Simulation summary

Within r2SCAN+rVV10, C11H8IN3O (space group P-1) is found to have an average Bader charge of C of 0.35 e, an average Bader charge of H of 0.14 e, an average Bader charge of O of -1.22 e, an average Bader charge of N of -1.30 e and an average Bader charge of I of 0.12 e. Within r²SCAN, NaO6SbTe (space group P-31c) is found to have an average Bader charge of Na of 0.91 e, an average Bader charge of Sb of 3.04 e, an average Bader charge of Te of 3.40 e and an average Bader charge of O of -1.23 e. Within r²SCAN, As2H3LiO7 (space group C2/m) is found to have an average Bader charge of Li of 0.92 e, an average Bader charge of H of 0.65 e, an average Bader charge of As of 2.88 e and an average Bader charge of O of -1.23 e. Cu2PdSn (space group Pmmn) was studied in r²SCAN, where its average Bader charge of Cu equals 0.03 e, its average Bader charge of Pd equals -0.55 e and its average Bader charge of Sn equals 0.48 e. Within r²SCAN, Al5CrSc (space group P4/mmm) is found to have an average Bader charge of Sc of 1.35 e, an average Bader charge of Cr of -1.13 e and an average Bader charge of Al of -0.04 e. dicalcium silicide (space group Fm-3m) was studied in r²SCAN, where its average Bader charge of Ca equals 1.34 e and its average Bader charge of Si equals -2.68 e. Within r2SCAN+rVV10, Cs2GeLi2S4 (space group P-1) is found to have an average Bader charge of Cs of 0.81 e, an average Bader charge of Li of 0.88 e, an average Bader charge of Ge of 1.42 e and an average Bader charge of S of -1.20 e. Within r²SCAN, Cu4Ga2ScZn (space group R-3m) is found to have an average Bader charge of Sc of 1.55 e, an average Bader charge of Cu of -0.39 e, an average Bader charge of Zn of 0.21 e and an average Bader charge of Ga of -0.09 e.